Calculated properties

Task: estimate the r2SCAN+rVV10 result for a freestanding Hf0.5Zr0.5O2 membrane with (111) faces and 8 cation layers, derived from the polar oIII polymorph (Pca2_1) (P_s along c, interleaved Hf and Zr atomic layers, H⁺(ads) on the negative surface and OH⁻(ads) on the positive, 1 each per 45 Å² cell) (remark: not checked against measurements).
Answer: effective coordination number in cation layer 7 (counted from the polarization's positive face) 6.8 and effective coordination number in cation layer 8 (counted from the polarization's positive face) 5.9

Q: What does r2SCAN-D4//ωB97X-D3(BJ) give for the gas-phase reaction CoCp(CO) + C6H5OH → CoH(OC6H5)Cp(CO) (second reactant: a molecular model of a phenolic hydroxyl; surface modeled: an oxidised carbon mask, or a resist) (remark: not checked against measurements)?
A: The activation enthalpy at 298 K (from separated reactants, singlet path) is 33.4 kJ/mol.

Task: estimate the PBE0-D3(BJ)//ωB97X-D3(BJ) result for the gas-phase dissociative ionization e⁻ + SnH3(OMe) → SnH2(OMe) + H⁺ + 2 e⁻ (remark: not checked against measurements).
Answer: thermochemical threshold energy at 0 K 16.64 eV

Task: estimate the r2SCAN+rVV10 with spin–orbit coupling result for the Sn vacancy in free-standing puckered monolayer SnSe (remark: a shallow level, mostly set by the cell's size; depends on the cell's size; one charge is never the lowest in HSE06 (negative U); such values missed their lab check).
Answer: transition level above valence band (-1/-2) 0.56 eV, transition level below conduction band (-1/-2) 0.74 eV and transition level relative to the vacuum level (-1/-2) -4.08 eV